Compound & Space group & Theory & Result \\
\hline
rhombohedral Ca$_{3}$Pd$_{7}$Zn$_{2}$ & #166 & r2SCAN & average Bader charge of Ca 1.40 e; average Bader charge of Pd -0.68 e; average Bader charge of Zn 0.27 e \\
monoclinic Al$_{2}$TiCl$_{8}$ & #14 & r2SCAN+U+rVV10 & average Bader charge of Al 2.45 e; average Bader charge of Ti 1.55 e; average Bader charge of Cl -0.81 e \\
hexagonal ScRuGa & #189 & r2SCAN & average Bader charge of Sc 1.53 e; average Bader charge of Ru -1.40 e; average Bader charge of Ga -0.13 e \\
C7H12Ag3N3O6S & P-1 & r2SCAN+rVV10 & average Bader charge of Ag 0.55 e; average Bader charge of C 0.30 e; average Bader charge of O -1.32 e; average Bader charge of N -1.17 e; average Bader charge of H 0.36 e; average Bader charge of S 3.37 e \\
LiRuF6 & R-3 & r2SCAN & average Bader charge of Li 0.93 e; average Bader charge of Ru 2.57 e; average Bader charge of F -0.58 e \\
hexagonal SrAg$_{2}$Ga & #194 & r2SCAN & average Bader charge of Sr 1.41 e; average Bader charge of Ag -0.64 e; average Bader charge of Ga -0.14 e \\
cubic LaYMgIn & #216 & r2SCAN & average Bader charge of La 0.94 e; average Bader charge of Y 1.28 e; average Bader charge of Mg -0.18 e; average Bader charge of In -2.05 e \\
monoclinic Ga$_{3}$AsTeSe$_{2}$ & #8 & r2SCAN+rVV10 & average Bader charge of Ga 0.86 e; average Bader charge of As -0.74 e; average Bader charge of Te -0.40 e; average Bader charge of Se -0.72 e \\
KAgSbBr5 & C2/c & r2SCAN+rVV10 & average Bader charge of K 0.87 e; average Bader charge of Ag 0.49 e; average Bader charge of Sb 1.43 e; average Bader charge of Br -0.56 e \\
Rb2Y2ZrS6 & C2/m & r2SCAN+rVV10 & average Bader charge of Rb 0.82 e; average Bader charge of Y 2.02 e; average Bader charge of Zr 2.24 e; average Bader charge of S -1.32 e \\
tetragonal NiMnTaO$_{6}$ & #102 & r2SCAN+U & average Bader charge of Ni 1.52 e; average Bader charge of Mn 2.06 e; average Bader charge of Ta 3.04 e; average Bader charge of O -1.10 e \\
Rb2UTaO6 & Fm-3m & r2SCAN+U & average Bader charge of Rb 0.83 e; average Bader charge of U 2.85 e; average Bader charge of Ta 3.02 e; average Bader charge of O -1.26 e \\
Na2MnCl5 & Cmcm & r2SCAN+U+rVV10 & average Bader charge of Na 0.88 e; average Bader charge of Mn 1.61 e; average Bader charge of Cl -0.68 e \\
tetragonal Eu$_{2}$Pt$_{3}$CuSi$_{4}$ & #115 & r2SCAN & average Bader charge of Eu 1.44 e; average Bader charge of Pt -1.82 e; average Bader charge of Cu -0.13 e; average Bader charge of Si 0.68 e \\
orthorhombic La$_{3}$Rh$_{2}$Au$_{2}$Ge$_{4}$ & #71 & r2SCAN & average Bader charge of La 1.61 e; average Bader charge of Rh -0.67 e; average Bader charge of Au -1.14 e; average Bader charge of Ge -0.30 e \\
Y4GeSi3 & Pmm2 & r2SCAN & average Bader charge of Y 1.52 e; average Bader charge of Ge -1.56 e; average Bader charge of Si -1.50 e \\
triclinic C$_{14}$H$_{18}$N$_{6}$ & #2 & r2SCAN+rVV10 & average Bader charge of C 0.06 e; average Bader charge of H 0.01 e; average Bader charge of N -0.17 e \\
monoclinic RbCoTiS$_{3}$ & #11 & r2SCAN & average Bader charge of Rb 0.83 e; average Bader charge of Co 0.61 e; average Bader charge of Ti 1.81 e; average Bader charge of S -1.08 e \\
hexagonal Sc$_{3}$NiGa$_{3}$Sn$_{2}$ & #189 & r2SCAN & average Bader charge of Sc 1.48 e; average Bader charge of Ni -0.95 e; average Bader charge of Ga -0.28 e; average Bader charge of Sn -1.34 e \\
monoclinic CoSn$_{3}$ & #11 & r2SCAN & average Bader charge of Co -0.29 e; average Bader charge of Sn 0.10 e \\
monoclinic C$_{8}$H$_{11}$N$_{9}$O$_{5}$ & #11 & r2SCAN+rVV10 & average Bader charge of C 0.85 e; average Bader charge of H 0.26 e; average Bader charge of O -0.78 e; average Bader charge of N -0.64 e \\
Sc2Zr3Rh2 & C2/m & r2SCAN & average Bader charge of Sc 1.37 e; average Bader charge of Zr 0.69 e; average Bader charge of Rh -2.41 e \\
orthorhombic Y$_{2}$Ga$_{2}$Al & #71 & r2SCAN & average Bader charge of Y 1.53 e; average Bader charge of Ga -1.71 e; average Bader charge of Al 0.36 e \\
cubic Ti$_{6}$Fe$_{7}$Al$_{16}$ & #225 & r2SCAN & average Bader charge of Ti 1.14 e; average Bader charge of Fe -3.15 e; average Bader charge of Al 0.95 e \\
monoclinic SrFeSbO$_{5}$ & #15 & r2SCAN+U & average Bader charge of Sr 1.66 e; average Bader charge of Fe 1.84 e; average Bader charge of Sb 3.11 e; average Bader charge of O -1.32 e \\
cubic Cu$_{3}$Ni$_{4}$NbO$_{12}$ & #204 & r2SCAN+U & average Bader charge of Cu 1.21 e; average Bader charge of Ni 1.48 e; average Bader charge of Nb 2.71 e; average Bader charge of O -1.02 e \\
tetragonal Sr$_{2}$Pt$_{4}$SnAs$_{3}$ & #115 & r2SCAN & average Bader charge of Sr 1.44 e; average Bader charge of Pt -0.82 e; average Bader charge of Sn 0.62 e; average Bader charge of As -0.07 e \\
Ti6MnSe2 & P-62m & r2SCAN & average Bader charge of Ti 0.92 e; average Bader charge of Mn -2.12 e; average Bader charge of Se -1.70 e \\
tetragonal ordered LiGa$_{0.5}$Al$_{0.5}$S$_{2}$ & #82 & r2SCAN & average Bader charge of Li 0.89 e; average Bader charge of Ga 1.34 e; average Bader charge of Al 2.35 e; average Bader charge of S -1.37 e \\
rhombohedral CaLaPt$_{10}$Sb$_{2}$ & #148 & r2SCAN & average Bader charge of Ca 1.48 e; average Bader charge of La 1.72 e; average Bader charge of Pt -0.49 e; average Bader charge of Sb 0.85 e \\
monoclinic Na$_{3}$Sm$_{2}$BiS$_{6}$ & #12 & r2SCAN & average Bader charge of Na 0.87 e; average Bader charge of Sm 1.95 e; average Bader charge of Bi 1.39 e; average Bader charge of S -1.32 e \\
Sr4CaSi3 & I4/mcm & r2SCAN & average Bader charge of Sr 1.27 e; average Bader charge of Ca 1.30 e; average Bader charge of Si -2.13 e \\